Computed values

O-deficient, La-doped monoclinic HfO2 (P21/c), 6.25% of cation sites holding La and 1.56% of O sites empty for charge neutrality, 0% biaxial strain relative to the polar phase's (001) plane, lowest-energy orientation for this phase, one Hf30La2O63 SQS cell / LDA (remark: not checked against measurements) / shortest cell edge in the pseudocubic setting: 5.003 Å / intermediate pseudocubic lattice parameter: 5.211 Å / max(apc, bpc, cpc): 5.221 Å
Sc-doped antipolar orthorhombic Pbca ZrO2 with 12.5% Sc on the cation sites and 3.12% charge-compensating O vacancies on the O sites, +2% biaxial strain relative to the polar phase's (111) plane, lowest-energy orientation for this phase, one Zr28Sc4O62 SQS cell / PBEsol (remark: not checked against measurements) / shortest cell edge in the pseudocubic setting: 5.073 Å / intermediate pseudocubic lattice parameter: 5.129 Å / max(apc, bpc, cpc): 5.250 Å
ZrO2 with the monoclinic P21/c structure and 6.25% cationic substitution by Sn, +2% biaxial strain relative to the polar phase's (001) plane, lowest-energy orientation for this phase, one Zr30Sn2O64 SQS cell / LDA (remark: not checked against measurements) / shortest cell edge in the pseudocubic setting: 5.106 Å / intermediate pseudocubic lattice parameter: 5.114 Å / max(apc, bpc, cpc): 5.321 Å
gallium-doped tetragonal ZrO2 (space group P42/nmc) with Ga on 12.5% of its cation sites and compensating vacancies on 3.12% of its O sites, 0% biaxial strain relative to the polar phase's (111) plane, lowest-energy orientation for this phase, one Zr28Ga4O62 SQS cell / LDA (remark: not checked against measurements; the tetragonal cell is distorted, and is tetragonal only on average) / shortest cell edge in the pseudocubic setting: 5.020 Å / intermediate pseudocubic lattice parameter: 5.047 Å / max(apc, bpc, cpc): 5.127 Å